1. EuCdTi$_2$O$_6$ [Fm$\bar{3}$m], at 12 GPa: DFT (PBEsol) DOS(E$_F$) 0.447 states/eV per atom, spin polarization P close to the Fermi level 85.94 %, highest spin magnetic moment among all atomic sites 6.417 Bohr magnetons
2. hexagonal manganese monotelluride: MS2 (remark: not the ground state) DOS(E$_F$) 0.514 states/eV per atom, mean magnitude of the group velocity on the Fermi surface 4.968 10⁵ m/s, spin polarization P close to the Fermi level 15.22 %, highest spin magnetic moment among all atomic sites 4.045 Bohr magnetons [experimental value: ordered moment = 5 μB (NiAs type, for Mn)]
3. cubic zirconium(III) nitride, +1% uniaxial strain along [001]: DFT (r2SCAN) DOS(E$_F$) 0.329 states/eV per atom, mean magnitude of the group velocity on the Fermi surface 10.35 10⁵ m/s, E$_{strain}$ 1.825 meV/atom, axial stress under uniaxial loading (tensile positive) 4.817 GPa
4. WNbS2Te2 [P3m1]: rVV10 DOS(E$_F$) 0.818 states/eV per atom
5. HfWAl [P-6m2], on the lattice of TiWAl: PW91 DOS(E$_F$) 0.380 states/eV per atom, mean magnitude of the group velocity on the Fermi surface 6.683 10⁵ m/s
6. NiZnSn$_2$ [P$\bar{3}$m1]: DFT (r2SCAN) DOS(E$_F$) 0.371 states/eV per atom, mean magnitude of the group velocity on the Fermi surface 9.194 10⁵ m/s, G$_{VRH}$ 39.79 GPa, E$_{Hill}$ 103.2 GPa, elastic constant C$_{11}$ 138.1 GPa, elastic constant C$_{12}$ 67.16 GPa
7. Ag$_2$CuSn [P2$_1$/m], +4.5% biaxial strain in the (100) plane: LAK DOS(E$_F$) 0.234 states/eV per atom
8. InGaNAs [P3m1], +2.4% uniaxial strain along [1-100]: AM05 DOS(E$_F$) 0.303 states/eV per atom, E$_{strain}$ 0.905 meV/atom, axial stress under uniaxial loading (tensile positive) 0.627 GPa
9. V$_3$S$_4$Se$_2$ [P$\bar{3}$m1], on the lattice of Sn3S4Se2: DFT (LDA) DOS(E$_F$) 1.456 states/eV per atom, spin polarization P close to the Fermi level 93.07 %, highest spin magnetic moment among all atomic sites 1.331 Bohr magnetons
10. TlInAsBr [Fmmm], +2% biaxial strain in the (100) plane, other dimensions held: DFT (PBE) DOS(E$_F$) 0.147 states/eV per atom, E$_{strain}$ 2.453 meV/atom, mean biaxial stress (tension positive) 0.665 GPa
11. BaCaTiNbO$_6$ [P4mm], at 10 GPa: AM05 DOS(E$_F$) 0.196 states/eV per atom
12. ZrPbS [P4/nmm], -1.5% biaxial strain in the (001) plane: r2SCAN+rVV10 DOS(E$_F$) 0.340 states/eV per atom